compound, space group, case, method, result
tetragonal Ir₂YB₂C, I4/mmm, -, r2SCAN, calculated band-gap energy 0.00 eV
thiospinel Ir₂CuS₄, Fd-3m, -, r2SCAN, incompressibility 125 GPa
monoclinic Ga₃Pt₂Sc₂Ge, Cm, -, r2SCAN, PDOS(EF) of scandium 3d orbitals per eV per atom of Sc 0.47; PDOS(EF) of platinum 5d orbitals per eV per atom of Pt 0.12; PDOS(EF) of gallium 4s orbitals per eV per atom of Ga 0.013; PDOS(EF) of gallium 4p orbitals per eV per atom of Ga 0.14; PDOS(EF) of germanium 4s orbitals per eV per atom of Ge 0.015; PDOS(EF) of germanium 4p orbitals per eV per atom of Ge 0.13
LiNpS2, I41/amd, -, r2SCAN shifted to the HSE06 gap, "calculated offset of the absorption onset above the band gap 0.11 eV; E_onset (direct absorption, α = 10/μm) 1.16 eV; absorption coefficient at 589 nm from direct transitions 14 per μm; ideal solar cell efficiency η (thickness L = 0.5 μm, direct absorption) 27.9 %"
monoclinic AuFeO₃, C2/m, -, r2SCAN+U, number of 3d electrons per iron atom in filled states 5.7; mean energy of the filled iron 3d states measured from the valence band edge -6.02 eV; number of 5d electrons per gold atom in filled states 8.8; mean energy of the filled gold 5d states measured from the valence band edge -4.43 eV; number of 2p electrons per oxygen atom in filled states 5.0; mean energy of the filled oxygen 2p states measured from the valence band edge -3.52 eV
orthorhombic Na₂RbBO₃, Pmmn, -, r2SCAN, Pugh ratio (K/G) 2.44; compressional wave velocity 5.04 km s⁻¹; shear wave velocity 2.59 km s⁻¹; mean sound velocity vm 2.90 km s⁻¹; Debye temperature θD 362 K; κ_min 1.0 W/m-K
C9H6AuClN3PS3, P-1, -, r2SCAN+rVV10, number of 5d electrons per gold atom in filled states 9.6; mean energy of the filled gold 5d states measured from the valence band edge -2.06 eV; number of 2p electrons per carbon atom in filled states 2.8; mean energy of the filled carbon 2p states measured from the valence band edge -4.62 eV; number of 3p electrons per phosphorus atom in filled states 2.6; mean energy of the filled phosphorus 3p states measured from the valence band edge -4.96 eV
tetragonal SnZn₃Sr₂Ge₄, P-4m2, -, r2SCAN, volume-normalised absorption cross-section of a small spherical particle in water over 400–700 nm 12 μm²/μm³; volume-normalised absorption cross-section of a small spherical particle in water over 700–1350 nm 4.5 μm²/μm³
tetragonal Rh₉TaSc₂, P4/mmm, -, r2SCAN, R(450 nm) 52 %; R(550 nm) 59 %; R(633 nm) 67 %; R(650 nm) 69 %
Y5Al2Te, I4/mcm, -, r2SCAN, heat of formation -0.62 eV/atom
rhombohedral Ti₃VSb₂P₆O₂₄, R3, -, r2SCAN+U, electron density-of-states effective mass 15 m_e; effective DOS Nc (T = 300 K) 1.4e+21 cm^-3; gap to the next-higher conduction band in the same spin channel 0.00 eV; energy offset to the CBM of the other spin channel 0.08 eV; hole mass 33 m_e; mh* (DOS) 15 m_e
trigonal CaLiSbCl₆, P-31c, -, r2SCAN+rVV10, heat of formation -1.84 eV/atom
monoclinic PuNp₂Rb₂Se₆, C2/m, -, r2SCAN+rVV10, Bader partial charge averaged over Rb sites 0.81 e; Bader partial charge averaged over Np sites 1.84 e; Bader partial charge averaged over Pu sites 1.77 e; Bader partial charge averaged over Se sites -1.18 e
BaMg9Al3, C2/m, -, r2SCAN, ⟨V_Bader⟩(Ba) 29.6 Å^3; ⟨V_Bader⟩(Mg) 12.5 Å^3; ⟨V_Bader⟩(Al) 50.0 Å^3
orthorhombic Co₂Fe₂YB, Cmm2, -, r2SCAN, product of resistivity and electron mean free path along the least favourable axis 105 ×10⁻¹⁶ Ω m²
Tl3CeY2Te6, C2/m, -, r2SCAN+rVV10, average volume per atom 35.0 Å³ per atom
triclinic AuSeO₃, P-1, -, r2SCAN+rVV10, EFG tensor eigenvalue Vzz for Se -36.3 ×10²¹ V/m²; ηQ(Se) 0.10
tetragonal TcCaO₄, I4₁/a, -, r2SCAN, conduction-band effective mass 3.50 m_e
orthorhombic Zn₃PtLa₃, Imm2, -, r2SCAN, ⟨V_Bader⟩(La) 25.9 Å^3; ⟨V_Bader⟩(Pt) 27.4 Å^3; ⟨V_Bader⟩(Zn) 24.0 Å^3
Tl4Mg3MnF12, Im-3m, -, r2SCAN+U, EFG tensor eigenvalue Vzz for Mn 0.00 ×10²¹ V/m²
Ca2PdAl6, P-3m1, -, r2SCAN, average interband ε₂ between 800 and 2500 nm 46
tetragonal PtEu₂BaO₅, P-4b2, europium-151 Mössbauer spectra, r2SCAN, Eu isomer shift relative to EuF₃ -1.3 mm/s
Ti3Ni4Bi2Sb2, I-42m, -, r2SCAN, C11 200 GPa; C12 79.3 GPa; C13 75.4 GPa; C33 191 GPa; C44 61.0 GPa; C66 66.5 GPa
rhombohedral Sn₂Au₉Sr, R-3m, -, r2SCAN, N(EF) 0.32 per eV per atom